NiMnZr8 [C2/m, monoclinic], -1.5% axial strain in the [010] direction by DFT (PBEsol) -> density of states within about 0.2 eV of the Fermi level 1.198 states/eV per atom, energy relative to the unstrained cell 1.836 meV/atom, uniaxial stress, positive in tension -2.062 GPa
Fe2CrCSn [P4/mmm], +2% biaxial strain in the (001) plane, other dimensions held by MACE-MPA-0 (machine-learned potential) -> energy relative to the unstrained cell 11.72 meV/atom, mean in-plane stress, positive in tension 7.396 GPa
lithium orthoantimonate (Li3SbO4) [C2/m, monoclinic] by MACE-MPA-0+D3(BJ) (machine-learned potential) -> bulk modulus 107 GPa
Cu8Cd [I4/mmm, tetragonal] by DFT-LDA -> theoretical band gap 0.00 eV